Calculated properties

BaMn2P2 [I4/mmm, no. 139] was studied in HSE06, where its calculated VBM–CBM gap equals 1.11 eV. GdScS3 [Pnma, no. 62] was studied in PBE, where its ΔEf equals -2.02 eV per atom. Within rVV10, cotunnite-type strontium hydride is found to have a calculated Eg (direct) of 3.94 eV. Within revPBE, ytterbium dialuminide [Fd-3m, no. 227] is found to have an a-axis lattice constant of 7.942 Å. In the lab, it shows a = 7.88 Å (MgCu2 type (C15)). Within PBE, spinel cadmium chromium sulfide [Fd-3m, no. 227] (remark: of the electrons alone, at long wavelengths) is found to have an optical refractive index of 3.19 and a birefringence Δn of 0.000. When CdCr2S4 (Fd-3m) is measured, the refractive index is 2.84 (polycrystal, at 10000 nm, hot-pressed). Within PBE0, LaSbS2Br2 [P21/c] (on the r2SCAN+rVV10 structure) is found to have a calculated Eg (direct) of 3.73 eV. ferruccite (sodium tetrafluoroborate) was studied in PBE0, where its ΔEf equals -3.10 eV per atom. In experiments on it, the formation enthalpy is -1843.5 kJ/mol, or -3.1844 eV/atom (298 K). Within revPBE+D3, NaIn(TeO3)2 [Pbca] is found to have a ΔEf of -1.30 eV per atom.